Computed values

Q: What does ωB97X give for Ag$_{2}$SiS$_{3}$ in P2$_{1}$/c (+2% strain applied along the [010] axis)?
A: The computed electronic band gap is 7.32 eV.